Computed values

[DFT-PBE] magnesium zinc gallium oxide (MgZnGa₄O₈) (No. 216): softest optical mode frequency at q = 0 (negative if unstable) = 127.1 1/cm, one-third of the trace of the high-frequency dielectric tensor = 3.975, direction-averaged n(0) = 1.994, birefringence Δn (ne − no) = 0.000; vs observed: Zn0.5Mg0.5Ga2O4 (alloy, spinel, Fd-3m): refractive index 2.013 (single crystal, at 300 nm, ellipsometry)
[DFT-PBE] GaAl5P6 (P3m1): softest optical mode frequency at q = 0 (negative if unstable) = 60.65 1/cm, one-third of the trace of the high-frequency dielectric tensor = 8.530, direction-averaged n(0) = 2.921, birefringence Δn (ne − no) = -0.012